Computed values

According to N12, Ti4AgAu5 in No. 65 (remark: doubtful: it includes the strain energy of another functional's geometry) has an energy of mixing from Ti2Au3 and Ti2Ag3 in the I4/mmm structure of -9.855 meV/atom.